First-principles data

orthorhombic K4AgAu3C8 (No. 69)
functional: r²SCAN+D3(BJ)
remark: doubtful: it includes the strain energy of another functional's geometry
energy of mixing from KAgC2 and KAuC2 in the P42/mmc structure: -0.588 meV/atom